Simulation summary

Compound	Symmetry	System	Theory	Remark	Result
Tl2HfSe3	P21/m	(001) surface, ending in half a plane of Tl over Se, from the bulk band edges	r2SCAN+rVV10	-	ionization energy 3.96 eV
Sc3.75Zr1.25Si3	P63/mcm	random substitutional alloy	DFT-r2SCAN	-	volume 19.5 Å³ per atom
Sc2S3	R-3	(11-26) face, outermost layer 2 S, subsurface ScS	DFT-r2SCAN	-	tensile surface stress averaged over directions 0.7 N/m
Zn2Si2SbAs3	C2	C on Sb's site	r2SCAN with HSE06 band edges	-	transition level above valence band (0/-1) 0.02 eV; transition level below conduction band (0/-1) 1.36 eV
Au0.5Fe0.5	Im-3m	random alloy	DFT-r2SCAN	The cell didn't keep the structure that is given, since it was strained by 21%, so its values are those of a distorted form	mixing energy 95.3 meV/atom; interaction parameter 0.381 eV per shared site; net spin moment 1.53 μB/atom; density 13.91 g/cm³; volume above Vegard's law 13.9 %
Cs2RbGe2Br7	C2/m	native Ge interstitial, in equilibrium with the competing phases the host would decompose into	r2SCAN+rVV10 with HSE06 band edges	further charges may be stable	formation energy with Fermi level at valence band top (charge +2) 0.85 eV; formation energy with Fermi level at valence band top (charge +1) 1.50 eV; formation energy with Fermi level at valence band top (charge 0) 2.26 eV
Mn5Co	Cmmm	(110) surface, ending in Mn over Mn, Mn, Mn and Co	DFT-r2SCAN	-	work function 4.00 eV
TiRh4Zn2Al	P4/mmm	(101) surface, ending in half a plane of Rh over TiAl	DFT-r2SCAN	-	work function 4.30 eV
Ca4Al2Si2O11	C2	antisite Al on the Si sublattice	r2SCAN with HSE06 band edges	further charges may be stable	unpaired electrons (charge 0) 1; unpaired electrons (charge -1) 0.00
Ba2SrO3	Immm	antisite Sr on the Ba sublattice, optimal growth conditions for forming the defect	r2SCAN with HSE06 band edges	-	formation energy with Fermi level in mid gap -0.09 eV
Cu2ZnGeSe2S2	Pmn21	self-trapped electron polaron	DFT-r2SCAN	no self-trapped carrier was found	trapping energy 0.00 eV
corundum Al2O3	-	interstitial C diffusion, q=+4	CCSD(T) embedded in RPA+	r2SCAN's barrier changed by +0.65 eV from the smaller supercell to the larger, so it may not be converged in the cell's size; r2SCAN's value in the smaller cell, where this and the later corrections are taken, differs from the larger cell's by 0.65 eV; this method missed its lab check	migration barrier (in all three dimensions) 4.10 eV
Mo0.25V0.75P4	C2/c	random substitutional alloy	DFT-r2SCAN	-	mean nearest neighbour distances (V–P) 2.44 Å; mean nearest neighbour distances (Mo–P) 2.44 Å
LuNiO3	Imma	(010) face, outermost layer LuO, subsurface O	DFT-r2SCAN	-	work function 3.40 eV
Pb(OH)I	Pnma	Pb vacancy	r2SCAN with HSE06 band edges	-	zero phonon line (electron capture at charge -1) 2.86 eV; relaxation energy (electron capture at charge -1) 1.01 eV; mean phonon energy (electron capture at charge -1) 26 meV; lower bound on the Huang Rhys factor (electron capture at charge -1) 39.4; classical barrier to nonradiative capture (electron capture at charge -1) 0.84 eV; emission peak if radiative (electron capture at charge -1) 1.84 eV
hafnon (HfSiO4)	-	O vacancy defect neighboring N at the O position	DFT-HSE06	some electrons of v_O(-3) may be the host's own	binding energy (positive if they attract) (Fermi level at the conduction band's bottom) -1.01 eV
Ni2TiSn	Fm-3m	(100) face, outermost layer half a layer of Ni, subsurface TiSn	DFT-r2SCAN	-	tensile surface stress averaged over directions 1.4 N/m
PtP2O6	Pmna	C on O's site, site 4g at 0.25 0.35 0.25	r2SCAN with HSE06 band edges	further charges may be stable	zero phonon line (electron capture at charge 0) 2.40 eV; relaxation energy (electron capture at charge 0) 0.66 eV; mean phonon energy (electron capture at charge 0) 89 meV; lower bound on the Huang Rhys factor (electron capture at charge 0) 7.4; classical barrier to nonradiative capture (electron capture at charge 0) 1.15 eV; emission peak if radiative (electron capture at charge 0) 1.74 eV
wurtzite GaN	P63mc	Fe on Ga's site next to interstitial Ga	DFT-HSE06	Fe_Ga–Ga_i(+3) has rearranged away from the named sites	binding energy (positive if they attract) (Fe_Ga(0) + Ga_i(+3) → Fe_Ga–Ga_i(+3)) 1.38 eV
Ca3N2	R-3c	Tb on Ca's site, in the growth that favours it most	r2SCAN with HSE06 band edges	further charges may be stable	formation energy with Fermi level in mid gap -0.08 eV
Ca2NF	Fd-3m	self-trapped hole	DFT-r2SCAN	-	trapping energy 0.51 eV; level above valence band 1.13 eV; distortion energy 0.62 eV
α-quartz SiO2	P3221	B on Si's site next to F on O's site	PBE0	B_Si–F_O(-2) has rearranged away from the named sites	transition level above valence band (0/-2) 7.64 eV
Zr3Pt4	R-3	(14-50) face, outermost layer Pt, subsurface Zr	DFT-r2SCAN	-	work function 4.06 eV
CoP2	P21/c	(001) face, outermost layer P, subsurface P and Co	DFT-r2SCAN	-	work function 5.18 eV
CsTiF4	P4/nmm	(100) surface, ending in half a plane of CsF over F, from the bulk band edges	r2SCAN+U	-	ionization energy 3.64 eV
ordered Mg0.5Cd0.5Te	Cm	Te vacancy defect, at (0.31, 0, 0.44) on Wyckoff site 2a, growth optimized to form this defect	r2SCAN+rVV10 with HSE06 band edges	-	formation energy with Fermi level at valence band top (charge +2) -0.07 eV; formation energy with Fermi level at valence band top (charge +1) 1.45 eV; formation energy with Fermi level at valence band top (charge 0) 2.18 eV; formation energy with Fermi level at valence band top (charge -1) 4.06 eV; formation energy with Fermi level at valence band top (charge -2) 6.04 eV; formation energy with Fermi level at valence band top (charge -3) 9.17 eV
Cu2BeSnS4	I-42m	Sb on Sn's site	r2SCAN with HSE06 band edges	-	emission width at 300 K (electron capture at charge +1) 0.28 eV
zinc-blende ZnS	F-43m	Al on Zn's site next to a vacancy of Zn	DFT-HSE06	the host may rearrange around Al_Zn–v_Zn(+1)	net spin moment (charge +1) 0 μB
Sr3Fe3Nb0.4Sb0.6Si2O14	P321	random substitutional alloy	r2SCAN+U	-	mixing energy -0.1 meV/atom; interaction parameter -0.011 eV per shared site; net spin moment 0.22 μB/atom; density 4.40 g/cm³; volume above Vegard's law 0.0 %
Li2PtBr5	Cmcm	-	r2SCAN+rVV10	-	volume 26.0 Å³ per atom
La4Ge3S12	R3c	(10-10) face, outermost layer S, subsurface Ge, from the bulk band edges	DFT-r2SCAN	-	electron affinity 3.89 eV
Pb0.125Cd0.875S	P63mc	random substitutional alloy	DFT-HSE06	The cell didn't keep the structure that is given, since its atoms moved up to 1.0 Å from their sites, so its values are those of a distorted form	calculated band gap 2.10 eV